Formula, Space group, Theory, Average volume per atom [Å3/atom]
B6 Y1 Zr2, No. 191, r2SCAN, 10.8
Ga2 Mg1 N4 Si1, No. 121, HSE06, 10.9